{"compound": "a free-standing (-111) film of 6 cation layers cut from monoclinic (P21/c) Hf0.5Zr0.5O2", "system": "Hf and Zr in alternate planes, bare, doped with 2 Lu for Hf and 1 O vacancy per 44 Å² cell, dopants in the second cation layer", "method": "PBEsol on r2SCAN+rVV10 geometries", "remark": "the same calculation in r2SCAN+rVV10 missed its lab check; includes a move of the O vacancy to the surface", "segregation energy from the film's middle (negative if favorable) [eV per Lu]": -0.498}